Task: estimate the ωB97M-V/SMD//B3LYP-D4 with 12 explicit outer waters plus a DLPNO-CCSD(T) correction found without them result for the aqueous equilibrium [Si(C4H4O6)(OH)3]⁻ ⇌ [Si(C4H3O6)(OH)3]²⁻ + H⁺ (ligand, in any protonation state: L-tartrate) (remark: the same calculation in ωB97M-V/SMD missed its lab check; the method's mean absolute error on like measurements is 1.9 log units).
Answer: pKa at 25 °C 0.7

Task: estimate the ωB97M-V/SMD//B3LYP-D4 with 12 explicit outer waters result for the deprotonation of aqueous C2H3O3⁻ to give C2H2O3²⁻ and H⁺ (ligand, in any protonation state: glycolate) (remark: the method's mean absolute error on like measurements is 1.1 log units).
Answer: pKa at 25 °C 15.3 and standard Gibbs energy of reaction at 25 °C 87.1 kJ/mol